Simulation summary

1. hydroxylated α-cristobalite SiO2(101) with 4.9 single silanols per nm², etch step (*O)3Si(OH) + HF(g) + NH3(g) → (*O)3SiF + H2O(g) + NH3(g) (HF replacing OH, with NH3 as the proton's relay), 1.63 nm² slab cell: ωB97M-V//r2SCAN+rVV10 (remark: r2SCAN+rVV10 missed its lab check on barriers; a higher saddle may lie on the way; other bonds change too; the saddle covers only a later part of the step) energy barrier from the adsorbed state 1.00 eV, overall barrier including desorption (largest rise from any state to a later one) 1.26 eV
2. otherwise clean Ge (001)-2×1 surface with −3.0% in-plane lattice strain, reaction SiH2Cl* → SiH2* + Cl* (decomposition of an adsorbed fragment; the group's Cl moves to a surface Ge atom that is three or more bonds from its site, and its Si atom bonds to a surface Ge atom that is two bonds from its site) at the two atoms of one dimer (Ge-SiH2Cl and Ge-Cl), in-plane supercell area 2.41 nm²: HSE06-D3(BJ)//r2SCAN+rVV10 (remark: r2SCAN+rVV10 missed its lab check on barriers; a higher saddle may lie on the way; a state with two lone dangling bonds may have a lower, spin-polarized form; other bonds change too; the reference surface relaxed to a lower form) activation energy barrier (E_a) 1.38 eV, reverse activation energy 0.73 eV
3. amorphous Si3N4 with 4.3 NH2 and 4.3 NH per nm², etch step (*N)3Si(NH2) + HF(g) + HF(g) → (*N)2SiF(NH2) + *NH + HF(g) (HF breaking the Si-N back bond, with a second HF as the proton's relay), Si site with initial Si–N bond lengths of 1.73, 1.73, 1.79 and 1.79 Å, cell area 1.16 nm²: HSE06-D3(BJ)//r2SCAN+rVV10 (remark: r2SCAN+rVV10 missed its lab check on barriers; a higher saddle may lie on the way; its edge-sharing tetrahedra may be unusually reactive; one patch of a glass that a learned potential made; one site of one small amorphous model; the saddle may be that of another motion; the surface is metastable, as it has a lower form) energy barrier from the adsorbed state 0.91 eV
4. 2×1-reconstructed Si(100) surface with each dimer atom capped by a single hydrogen atom, reaction Si-H* + Al(acac)3 → Si-Al(acac)2* + Hacac (ligand exchange on a hydrogen-ended surface), A_cell = 1.18 nm²: RPBE//r2SCAN+rVV10 (remark: not checked against measurements; crowded by its periodic images) reaction barrier with respect to the adsorbed initial state 2.66 eV, E(TS) − E(separated reactants) 3.30 eV, back-reaction barrier from the surface-bound products 0.12 eV